Pb3O4 (P42/mbc), Lu substituting for Pb (3-fold site), 1 in 12; HSE06 hybrid DFT (remark: doubtful: it includes the strain energy of another functional's geometry); energy of substitution -3.60 eV
TiTa2C2 (C2/c), (110) surface, 17.7 Å film; vdW-DF2; D(E) averaged from about 0.2 eV below to about 0.2 eV above EF 0.526 states/eV per atom
orthorhombic Si₂Te (Cmcm, #63), sheet, 2 layers; DFT-LDA; E_vac − EF 4.26 eV
SrPb4S5 (Immm); HSE06 hybrid DFT; E_f -0.90 eV/atom
tetragonal Al₃PdSr (I4mm, #107), (100) slab, 8.7 Å film; HSE06 hybrid DFT; E_vac − EF 3.75 eV
CaMg2AsSb (P3m1), (11-20) surface, 11.2 Å film; MS-PBEl; calculated minimum direct band gap 1.346 eV
tetragonal As₃GaLa₂Pd₄ (P4̄m2, #115), point defect Ga_{La}⁰, 30-atom cell, from the pure elements; DFT (PBEsol); defect formation enthalpy ΔHf 4.13 eV
A15 V3Au (Pm-3n); DFT (PBEsol) (remark: doubtful: the cells may be in different spin or electronic states, so their differences needn't come from the stated change); D(E) averaged from about 0.4 eV below to about 0.4 eV above EF 1.397 states/eV per atom